Relaxed structures from a DFT study of a (101) superlattice of rutile TiO2 and ZrO2; 1 and 3 cation planes in turn, stress-free

They can include metastable forms, forms that only their symmetry keeps from distorting, and reference structures, such as a clean host or a free molecule. Many lattices were held, and may come from another functional. Learned potentials proposed many of the starting structures, and made any amorphous part.

A crystal, started in the rutile structure (TiZr3O8), loosely relaxed in PBEsol with the lattice free:
{"group": "P2_1", "cell": {"a": 5.748, "b": 4.807, "c": 10.631, "beta": 96.95}, "sites": [["O", "2a", 0.0031, 0.2046, 0.933], ["O", "2a", 0.0244, 0.3083, 0.4201], ["O", "2a", 0.2204, 0.6791, 0.8363], ["O", "2a", 0.2271, 0.8054, 0.3223], ["O", "2a", 0.2741, 0.191, 0.6784], ["O", "2a", 0.2789, 0.3166, 0.1631], ["O", "2a", 0.476, 0.6892, 0.5801], ["O", "2a", 0.4866, 0.7904, 0.0667], ["Ti", "2a", 0.2527, 0.5296, 0.0067], ["Zr", "2a", 0.0047, 0.0029, 0.7592], ["Zr", "2a", 0.2497, 0.9986, 0.4999], ["Zr", "2a", 0.4963, 0.9976, 0.241]]}

A crystal, started in the rutile structure (TiZr3O8), relaxed in PBEsol with the lattice free:
{"group": "Pc", "cell": {"a": 10.633, "b": 4.802, "c": 5.76, "beta": 96.93}, "sites": [["O", "2a", 0.0673, 0.0393, 0.2316], ["O", "2a", 0.1627, 0.433, 0.5232], ["O", "2a", 0.3209, 0.0562, 0.9729], ["O", "2a", 0.4192, 0.4413, 0.2681], ["O", "2a", 0.5791, 0.0591, 0.7207], ["O", "2a", 0.6768, 0.4424, 0.0188], ["O", "2a", 0.836, 0.0684, 0.4663], ["O", "2a", 0.9334, 0.452, 0.7505], ["Ti", "2a", 0.0015, 0.2424, 0.5252], ["Zr", "2a", 0.2401, 0.2485, 0.2424], ["Zr", "2a", 0.4987, 0.2492, 0.9945], ["Zr", "2a", 0.7577, 0.2534, 0.7496]]}

A crystal, started in the rutile structure (TiZr3O8), relaxed in r2SCAN+rVV10 with the lattice free:
{"group": "Pc", "cell": {"a": 10.67, "b": 4.802, "c": 5.762, "beta": 97.19}, "sites": [["O", "2a", 0.0669, 0.0382, 0.2315], ["O", "2a", 0.1626, 0.432, 0.5232], ["O", "2a", 0.3208, 0.0568, 0.972], ["O", "2a", 0.4192, 0.4405, 0.2689], ["O", "2a", 0.5791, 0.06, 0.7206], ["O", "2a", 0.6771, 0.4419, 0.0201], ["O", "2a", 0.836, 0.0698, 0.4661], ["O", "2a", 0.9338, 0.4537, 0.7506], ["Ti", "2a", 0.0013, 0.2438, 0.5236], ["Zr", "2a", 0.2398, 0.2478, 0.2416], ["Zr", "2a", 0.4987, 0.2494, 0.9949], ["Zr", "2a", 0.7581, 0.2537, 0.7507]]}

A crystal, started in the rutile structure (TiZr3O8), relaxed in LDA with the lattice free:
{"group": "Pc", "cell": {"a": 10.568, "b": 4.764, "c": 5.706, "beta": 97.14}, "sites": [["O", "2a", 0.0661, 0.0386, 0.2329], ["O", "2a", 0.1628, 0.4317, 0.5233], ["O", "2a", 0.3208, 0.0568, 0.9712], ["O", "2a", 0.419, 0.4396, 0.2695], ["O", "2a", 0.5795, 0.0611, 0.72], ["O", "2a", 0.6772, 0.4418, 0.0214], ["O", "2a", 0.8358, 0.0704, 0.4665], ["O", "2a", 0.9343, 0.4559, 0.7511], ["Ti", "2a", 0.0011, 0.2445, 0.52], ["Zr", "2a", 0.2394, 0.2472, 0.2405], ["Zr", "2a", 0.4988, 0.2492, 0.9948], ["Zr", "2a", 0.7587, 0.2546, 0.7525]]}
